## amorphous HfO2/amorphous InGaZnO4 heterostructure, O atom (bonded to 2 Ga at 1.86 to 1.91 Å, 1 Zn at 1.93 Å and 1 In at 2.27 Å; 4.5 Å from the defect's centre; 4.8 Å into the amorphous InGaZnO4 from the interface) at an O vacancy with added 2 H (charge +2; 5.1 Å into the amorphous InGaZnO4 from the interface) in a stack
PBEsol ΔSCF on HSE06 geometries results
remark: atoms' shifts narrowly missed their lab check; one small model of the interface; includes a wider rearrangement of the stack; the passivant doesn't stay bonded at the defect
ΔBE (O 1s, same atom, with defect minus without): 0.65 eV
initial-state component of the O 1s CLS vs. the same atom in the defect-free cell: 0.48 eV
core-hole screening contribution to the O 1s shift with respect to the same atom in the absence of the defect: 0.17 eV

## zinc-blende GaAs (F-43m), Pt_Ga center, +1 charge state, 1 × 10²⁰ defects per cm³, excluding phonon scattering by free carriers
PBEsol (partly with r2SCAN force constants) + T-matrix and Boltzmann transport results
remark: the same calculation in r2SCAN missed its lab check on dopants that give free carriers; the defect's scattering is probably a little low; rough, as its electronic state depends on the k-points; the force constants are rough; sensitive to a small gap between the defect's levels
average phonon-defect scattering rate at 0.5 THz due to force-constant changes only: 0.89 ns⁻¹
average phonon-defect scattering rate at 1 THz due to force-constant changes only: 65 ns⁻¹
average phonon-defect scattering rate at 1.5 THz due to force-constant changes only: 99 ns⁻¹
average phonon-defect scattering rate at 2 THz due to force-constant changes only: 65 ns⁻¹
average phonon-defect scattering rate at 3 THz due to force-constant changes only: 54 ns⁻¹
average phonon-defect scattering rate at 4 THz due to force-constant changes only: 14 ns⁻¹